{"compound": "1,3-dimethylimidazol-2-ylidene adsorbed on amorphous SiO2 with 4.1 F per nm²", "system": "not dissociated, surface concentration 0.69E14 cm-2", "method": "r2SCAN+rVV10", "remark": "one small patch, and a learned potential made the glass; the surface is metastable, as it has a lower form", "Bader charge on the adsorbate (net, positive for electron loss) [e]": 0.13, "E_vac(after adsorption) − E_vac(before adsorption) [eV]": -0.85}
{"compound": "Al(CH3CH(CH2)CH3)(Cp)* → Al(Cp)* + CH3CH(CH2)CH3* on Al/Rh-terminated RhAl(110)", "method": "RPBE//rev-vdW-DF2", "reaction barrier measured from the adsorbed reactant [eV]": 0.86}